Computed values

Within DFT-LDA, LaScI<sub>2</sub>Br<sub>2</sub> (Pm, #6) (remark: doubtful: it includes the strain energy of another functional's geometry) is found to have a mixing enthalpy with respect to P21/m ScIBr and P21/m LaIBr of 27.09 meV per atom.